DFT results

According to DFT-LDA, Ga substituting for Sb in InMg$_4$Sb in R$\bar{3}$m (on 1 of 4 sublattice sites) has an average DOS within approximately ±0.4 eV of the Fermi level of 0.217 states/eV per atom.
At the LAK level, a neutral Nb vacancy in TiNbB2 in Amm2 (28-atom cell) shows an average DOS within approximately ±0.4 eV of the Fermi level of 0.406 states/eV per atom.
At the r2SCAN meta-GGA level, Bi substituting for Ge in WGe2 in I4/mmm (1 in 18) (remark: doubtful: the average over energy may be far from the value at the Fermi level itself, and can even change the other way) shows an average DOS within approximately ±0.4 eV of the Fermi level of 0.247 states/eV per atom.
According to GFN1-xTB (tight binding), a neutral Nb vacancy in NbWS2Se2 in P-6m2 (24-atom cell) has an average DOS within approximately ±0.4 eV of the Fermi level of 0.575 states/eV per atom.